First-principles data

## gas-phase reaction SiH3(OEt) → SiH3(OH) + C2H4
transition-state theory on ωB97M-V//PBE0-D3(BJ) results
remark: not checked against measurements
log10 of the high-pressure rate constant in s⁻¹ (200 °C): -15.5
log10 of the high-pressure rate constant in s⁻¹ (300 °C): -10.4
log10 of the high-pressure rate constant in s⁻¹ (400 °C): -6.8